| crystal | symmetry | system | functional | result |
|---|---|---|---|---|
| monoclinic ordered HfS<sub>0.25</sub>Se<sub>1.75</sub> | Cm, #8 | - | rev-vdW-DF2 | calculated band gap 0.3 eV |
| rhombohedral Al<sub>2</sub>O<sub>3</sub> | R3m, #160 | (0001) biaxial strain, ε = -2% | PBE | lowest optical phonon at the zone centre (negative if imaginary) 207.6 cm⁻¹ |